DFT results

NaLa2C3O9F in P-6m2, P incorporated on the O sublattice (3-fold site), 1 in 27 by r2SCAN+rVV10 => total spin moment m_s of the cell 1 μ_B, largest on-site spin moment 0.236 μ_B
La3CuSnSe7 in P63, Bi substituting for Se (site 1 of 3), 1 in 14 by DFT (PBEsol) => total spin moment m_s of the cell 0.999 μ_B, largest on-site spin moment 0.266 μ_B
Na2Ga2GeSe6 in Fdd2, neutral missing Na atom, 44-atom cell by r2SCAN meta-GGA => total spin moment m_s of the cell 1 μ_B, largest on-site spin moment 0.362 μ_B
Hf3Fe2Cu in P4/mmm, Ni substituting for Fe, 1 in 8 by DFT (PBEsol) (remark: doubtful) => total spin moment m_s of the cell 0.292 μ_B, largest on-site spin moment 0.258 μ_B
Ga4Al3N5P2 in Cm, neutral missing Ga atom (site 2 of 4), 28-atom cell by SOGGA (remark: doubtful: the moment doesn't fit the electron count, so bands are partly filled on this k-mesh) => total spin moment m_s of the cell 1.882 μ_B, largest on-site spin moment 0.367 μ_B
stannic sulfide in I41/amd, Na incorporated on the Sn sublattice, 1 in 8 by LAK (remark: doubtful) => total spin moment m_s of the cell 1 μ_B, largest on-site spin moment 0.175 μ_B
Cu3Au-type Pd3Sn, Mn incorporated on the Sn sublattice, 1 in 8 by r2SCAN+rVV10 (remark: doubtful: the moment doesn't fit the electron count, so bands are partly filled on this k-mesh) => total spin moment m_s of the cell 4.896 μ_B, largest on-site spin moment 4.367 μ_B
Sr4SnO6 in R-3c, Sb incorporated on the Sn sublattice, 1 in 4 by r2SCAN+rVV10 => total spin moment m_s of the cell 0.993 μ_B, largest on-site spin moment 0.184 μ_B
ScGa2AlN4 in P-4m2, neutral Ga vacancy, 32-atom cell by AM05 (remark: doubtful: the cell, or its vacuum, may be too small for this result) => total spin moment m_s of the cell 1 μ_B, largest on-site spin moment 0.410 μ_B
K2NaRhH6 in P-3m1, neutral H vacancy, 30-atom cell by r2SCAN meta-GGA => total spin moment m_s of the cell 1 μ_B, largest on-site spin moment 0.193 μ_B
AgGaSe2O8 in C2/m, neutral missing Ga atom, 48-atom cell by r2SCAN-L => total spin moment m_s of the cell 3 μ_B, largest on-site spin moment 0.408 μ_B
Ca2MgO3 in P-3m1, Ga incorporated on the Mg sublattice, 1 in 4 by r2SCAN meta-GGA => total spin moment m_s of the cell 1 μ_B, largest on-site spin moment 0.317 μ_B
zinc-blende InSb in F-43m, Gd substituting for In, 6.25% Gd by r2SCAN meta-GGA => total spin moment m_s of the cell 7 μ_B, largest on-site spin moment 7.127 μ_B
CdZn2O3 in Pm, neutral missing Cd atom (site 1 of 2), 24-atom cell by DFT-LDA (remark: doubtful: the moment doesn't fit the electron count, so bands are partly filled on this k-mesh) => total spin moment m_s of the cell 1.8 μ_B, largest on-site spin moment 0.326 μ_B
RbCaVCl6 in P312, neutral native Cl interstitial, 27-atom cell by DFT (PBEsol) => total spin moment m_s of the cell 5 μ_B, largest on-site spin moment 1.425 μ_B
trilead tetraoxide in Pbam, Tl incorporated on the Pb sublattice (site 1 of 2), 16.7% Tl by r2SCAN meta-GGA (remark: doubtful: the moment doesn't fit the electron count, so bands are partly filled on this k-mesh) => total spin moment m_s of the cell 0.534 μ_B, largest on-site spin moment 0.084 μ_B
Ac2SH4 in R-3m, P substituting for S, 1 in 7 by DFT (PBEsol) => total spin moment m_s of the cell 0.926 μ_B, largest on-site spin moment 0.424 μ_B
SnGeSi10 in Pmm2, In incorporated on the Sn sublattice, 1 in 4 by DFT-LDA (remark: doubtful) => total spin moment m_s of the cell 0.209 μ_B, largest on-site spin moment 0.040 μ_B
cubic rubidium hexafluorotitanate(IV) in Fm-3m, neutral missing Ti atom, 36-atom cell by DFT (PBEsol) => total spin moment m_s of the cell 2 μ_B, largest on-site spin moment 0.589 μ_B
In3AlAs3Sb in Pmm2, neutral Al-on-Sb antisite, 32-atom cell by optB88-vdW (remark: doubtful: the moment doesn't fit the electron count, so bands are partly filled on this k-mesh) => total spin moment m_s of the cell 0.903 μ_B, largest on-site spin moment 0.220 μ_B
InMoO4F in C2/m, P incorporated on the O sublattice (site 3 of 3), 1 in 16 by DFT-LDA => total spin moment m_s of the cell 1 μ_B, largest on-site spin moment 0.662 μ_B
Sc3Ir2Co in P-3m1, Zr substituting for Sc (next to 1 Co and 7 Ir), 5.56% Zr by HSEsol (remark: doubtful) => total spin moment m_s of the cell 3.58 μ_B
α-germanium(II) telluride in R3m, Ti incorporated on the Ge sublattice, 1 in 16 by TM => total spin moment m_s of the cell 2.002 μ_B, largest on-site spin moment 1.381 μ_B
Ac2SiBr2, neutral missing Ac atom in a sheet, 35-atom cell by r2SCAN+D4 (remark: doubtful) => total spin moment m_s of the cell 1 μ_B
dimagnesium silicate in P-3m1, Fe incorporated on the Si sublattice, 1 in 6 by DFT (PBEsol) => total spin moment m_s of the cell 4 μ_B, largest on-site spin moment 2.843 μ_B
RbKZnGe in Amm2, neutral missing Zn atom, 32-atom cell by DFT (PBEsol) (remark: doubtful) => total spin moment m_s of the cell 0.246 μ_B, largest on-site spin moment 0.025 μ_B
K3ReC4N4O2 in P-1, B incorporated on the C sublattice (site 1 of 2), 1 in 8 by r2SCAN+D3(BJ) => total spin moment m_s of the cell 1 μ_B, largest on-site spin moment 0.290 μ_B
Co4Ni2Cu in P3m1, Ru incorporated on the Co sublattice (site 6 of 8), 12.5% Ru by HSE06 hybrid DFT (remark: doubtful) => total spin moment m_s of the cell 17.63 μ_B
zinc gallium oxide spinel, Rh incorporated on the Zn sublattice, 25% Rh by DFT-LDA => total spin moment m_s of the cell 3 μ_B, largest on-site spin moment 2.118 μ_B
pyrite-type palladium dinitride, vanadium incorporated on the Pd sublattice, 1 in 16 by r2SCAN meta-GGA (remark: doubtful: the moment doesn't fit the electron count, so bands are partly filled on this k-mesh) => total spin moment m_s of the cell 2.482 μ_B, largest on-site spin moment 2.030 μ_B
In5Ga2As7 in P1, neutral In-on-As antisite defect (site 4 of 7), 28-atom cell by DFT (PBEsol) (remark: doubtful) => total spin moment m_s of the cell 0.443 μ_B, largest on-site spin moment 0.047 μ_B
TaMoSe3Te, Cr incorporated on the Mo sublattice (next to 3 Se and 3 Te) in a sheet, 1 in 6 by r2SCAN meta-GGA => total spin moment m_s of the cell 0.005 μ_B, largest on-site spin moment 2.438 μ_B